Computed values

Compound  Space group  Theory  Volume [Å³/atom]
monoclinic Al$_{18}$CoMn$_8$Ni$_9$  C2/m, no. 12  r2SCAN  13